Simulation summary

- diffusion of the Si self-interstitial along the coincidence interface of tetragonal MoSi2(110) with Ti-terminated TiN(111), matched at 4:9 surface cells, rotated by 0.1°, TiN strained by 0.9% and 0.6%: PBEsol (remark: the same calculation in r2SCAN missed its lab check; an idealized interface; may depend on the cell's width) migration barrier in the easiest direction minus the bulk's, plus the segregation energy -1.07 eV